Calculated properties

Task: estimate the r2SCAN+rVV10 result for a two-dimensional (2D) nanosheet of InTe (space group P63/mmc, no. 194) (2-layer).
Answer: energy of cleavage 0.2 J/m2